crystal; space group; system; method; remark; result; observed
HfZrVTe6; R3, No. 146; -; HISS; -; largest spin moment on one atom 2.050 μB; -
Zr4AlN3; P63/mmc, No. 194; Al_N^{0} center (site 2 of 2), 48-atom cell; r2SCAN+SOC; -; density of states within about 0.4 eV of the Fermi level 0.267 states/eV per atom; -
Ni5AsTe2; Fmmm, No. 69; -; GAM; -; density of states within about 0.4 eV of the Fermi level 0.728 states/eV per atom; -
Pt3Ni4; R-3m, No. 166; Ir_Pt center (next to 3 Ni and 9 Pt), 16.7% Ir; PBEsol; -; "lattice constant a 2.646 Å; lattice constant c 43.87 Å; mean distance from the doped site to its 12 nearest neighbours 2.646 Å; change in volume per atom -0.581 %"; -
Y3Pd2; P4/mbm; (100) surface, 7.7 Å film; HISS; -; calculated band gap 0.00 eV; -
U2Co2Al; P4/mbm, No. 127; (100) facet, 7.0 Å film; PET-OMat-S (machine-learned potential); -; surface energy 1.92 J/m²; -
Y4RuCu2Zn; R-3m; -; MACE-MPA-0 (machine-learned potential); -; formation energy -0.32 eV per atom; -
In2Ga3AsSb4; Imm2, No. 44; -; PET-OMAD-S (machine-learned potential); -; volume 29.6 Å³ per atom; -
ScHOSe; P21/m, No. 11; -; PBEsol; -; electron effective mass 1.16 electron masses; -
monoclinic Cu2GeS3; Cc, No. 9; -; TM; doubtful: it includes the strain energy of another functional's geometry; formation energy -0.30 eV per atom; formation enthalpy -213.7 kJ/mol (298 K, EMF)
Li12Nb4PO13; P1, No. 1; -; r²SCAN; doubtful; largest spin moment on one atom 0.158 μB; -
InGa2P3; C2, No. 5; (100) facet, 17.7 Å film; HISS+SOC; -; ionization energy 5.90 eV; -
YSc2Pd3; P4/mmm, No. 123; (110) facet, 9.4 Å film; BEEF-vdW; -; work function 3.52 eV; -
Ti3B2; P4/mbm, No. 127; vanadium atom occupying a titanium lattice site (12-fold site), 1 in 18; LDA; -; density of states within about 0.4 eV of the Fermi level 0.961 states/eV per atom; -
α-Ta2C; P-3m1; Ga substituting for Ta, 1 in 18; optPBE-vdW; -; substitution energy 2.74 eV; -
YP5; P21/m; Hf substituting for Y, 1 in 6; N12; -; substitution energy 1.04 eV; -